[rev-vdW-DF2] the reaction cyclo[C(C(C)(CH3))CHCHC(CO)CHCH]* + O* → cyclo[C(C(C)(CH2))CHCHC(CO)CHCH]* + OH* on Ru(10-11) (remark: not checked against measurements): reaction energy (each species adsorbed separately) = 0.26 eV
[LAK on r2SCAN geometries] amorphous indium zinc oxide with an atomic In:Zn ratio of 1:5, O atom (neighbours Zn at 1.93 Å (which has 4 O), Zn at 2.05 Å (4 O), In at 2.16 Å (6 O), In at 2.23 Å (6 O); 5.12 Å from the defect) at interstitial H (charge 0; as H on metal; nearest metals Zn at 1.7 Å, Zn at 1.7 Å, In at 2.8 Å, Zn at 3.0 Å and In at 3.0 Å) (remark: a learned potential made the glass; the structure isn't a minimum in HSE06; this form is never the stable one in HSE06): net s spin on the atom (in its PAW sphere) = 0.002 electrons, net p spin on the atom (in its PAW sphere) = 0.074 electrons
[PBE0-D3(BJ)//ωB97X-D3(BJ)] the gas-phase ligand exchange IrCl3 + Si2H6 → IrHCl2 + SiH3SiH2Cl (remark: not checked against measurements; strong spin-orbit coupling is left out): reaction enthalpy at 298 K = -107.0 kJ/mol
[r²SCAN] amorphous form of InGaZnO4, Zn atom (bonded to 4 O; 4.00 Å from the defect) at interstitial H (charge +1; as a hydroxyl; nearest metals Ga at 2.4 Å, In at 2.5 Å, In at 2.7 Å, In at 2.9 Å and In at 3.0 Å) (remark: such values missed their lab check; a learned potential made the glass): quadrupole coupling C_Q of ⁶⁷Zn = -26.5 MHz, field-gradient asymmetry η = 0.26
[scalar-relativistic CCSD(T)] pair of neutral Fe and Ba atoms in vacuum, lowest electronic state found, relative to the separate atoms (remark: not checked against measurements): interaction energy (1.5 Å apart) = 14.03 eV, interaction energy (1.6 Å apart) = 8.823 eV, interaction energy (1.8 Å apart) = 3.261 eV
[HSE] H_i near the a-HfO2/a-InGa3Zn2O8 interface, 3.3 Å into the amorphous InGa3Zn2O8 from interface 2, bonded to 1 O at charge +1, bonded to 1 O at charge -1 (remark: one site in one model; one charge is only metastable; the glass itself may hold the carrier; includes a wider rearrangement of the stack; the H stays a proton, with its electrons on the stack's own atoms; not converged with the cell's size; its depth differs with its charge; this method missed its lab check): transition level above valence band of amorphous InGa3Zn2O8 (+1/-1) = 3.71 eV, transition level below conduction band of amorphous InGa3Zn2O8 (+1/-1) = -0.85 eV, transition level above valence band of amorphous HfO2 (+1/-1) = 3.55 eV, transition level below conduction band of amorphous HfO2 (+1/-1) = 2.00 eV
[LDA] Hf0.5Zr0.5O2 (Pca2₁) doped with Te at 6.25% of the cation sublattice, stress-free, one quasi-random Hf15Zr15Te2O64 cell, uniform polarization reversal through the tetragonal structure (remark: the same calculation in r2SCAN+rVV10 missed its lab check; real films switch at far lower fields): intrinsic coercive field from the path's steepest slope (forward) = 20.7 MV/cm, intrinsic coercive field from the path's steepest slope (backward) = 20.1 MV/cm
[B2GP-PLYP-D3(BJ)//ωB97X-D3(BJ)] gaseous AgF2, name: silver difluoride (remark: not checked against measurements; a ground state's spin is unsure): adiabatic ionization energy = 12.44 eV
[HSE06 on r2SCAN+rVV10 geometries] m-phase ZrO2 (P21/c) with a germanium content of 6.25% of all cations, stress-free, one quasi-random Zr30Ge2O64 cell (remark: not checked against measurements): computed band gap (counting any defect levels) = 5.16 eV
[r²SCAN] Al vacancy on the Al/Ru-terminated (110) surface of Os2Al3-type Ru2Al3, ideal cut (remark: this method missed its lab check on pure metals' adatoms; its lowest form is Ru vacancy plus Ru on Al's site; this ideal face wouldn't be stable in equilibrium; uses lower magnetic states in which it wasn't relaxed): migration barrier (along [-110]) = 0.66 eV, activation energy of diffusion, formation plus migration (along [-110], stoichiometric crystal at 300 °C) = 2.48 eV, migration barrier counted from the lowest metastable state on its path (along [-110]) = 0.45 eV, migration barrier (across [-110]) = 1.55 eV, activation energy of diffusion, formation plus migration (across [-110], stoichiometric crystal at 300 °C) = 3.37 eV, migration barrier counted from the lowest metastable state on its path (across [-110]) = 1.34 eV
[ωB97M-V//r2SCAN+rVV10] hydroxylated α-Al2O3(1-102), with 4.1 terminal OH and 4.1 bridging OH per nm², etch step *Al + *OH + HBr(g) → *Al-Br + H2O(g) (HBr turning OH into H2O), 1.22 nm² cell (remark: not checked against measurements): reaction energy (from the separated reactants to the separated products) = -0.09 eV, reaction energy (from the separated reactants to the separated products, at the best site found) = -0.40 eV, reaction energy (from the separated reactants to the adsorbed products, before desorption) = -1.61 eV
[r2SCAN+rVV10] one Sr atom on free-standing monolayer 1H-WS2 with two S vacancies, one in each face and as close as they can be, where it lands, in a periodic sheet of 79 atoms: highest filled level relative to the vacuum (on the atom's side) = -4.21 eV, lowest empty level relative to the vacuum (on the atom's side) = -3.37 eV
[PBE0-D3(BJ)//ωB97X-D3(BJ)] gas-phase dissociative ionization e⁻ + HfI(NMe2) → HfI + NMe2⁺ + 2 e⁻ (remark: not checked against measurements; a ground state's spin is unsure; the ion is taken intact, though it has a lower isomer): thermochemical threshold energy at 0 K = 12.82 eV
[r2SCAN + transition-state theory] interstitial H in amorphous In-Ga-Zn oxide (In:Ga:Zn = 2:1:3), 162-atom sample no. 2 (remark: a learned potential made the glass; the activation energy is too high, to judge by measurements): activation energy of the defect's diffusivity (charge +1, 100 to 400 °C) = 1.21 eV, log10 of the diffusivity's Arrhenius prefactor in cm²/s (charge +1, 100 to 400 °C) = -0.9
[HSE06 on r2SCAN geometries] amorphous 4:1:1 indium-gallium-zinc oxide, In atom (neighbours O at 2.09, 2.10, 2.16, 2.17 and 2.18 Å; nearest metal Zn at 2.94 Å; 3.63 Å from the defect) at interstitial H (charge 0; as H on metal; nearest metals Zn at 1.7 Å, In at 2.5 Å, In at 2.7 Å, Zn at 2.9 Å and In at 3.1 Å) (remark: a learned potential made the glass; the structure isn't a minimum in HSE06; this form is never the stable one in HSE06): net s spin on the atom (in its PAW sphere) = -0.001 electrons, net p spin on the atom (in its PAW sphere) = -0.001 electrons, net d spin on the atom (in its PAW sphere) = 0.000 electrons
[LAK on r2SCAN geometries] amorphous In-Ga-Zn oxide (In:Ga:Zn = 4:2:3), O atom (bonded to 4 In; 3.34 Å from the defect) at an O vacancy holding one H (charge +1; as H on metal; the missing O was bonded to 2 In and 2 Zn; nearest metals Zn at 1.8 Å, Zn at 1.9 Å, In at 2.0 Å, In at 2.6 Å and In at 3.7 Å) (remark: such values missed their lab check; a learned potential made the glass): quadrupole coupling C_Q of ¹⁷O = 2.30 MHz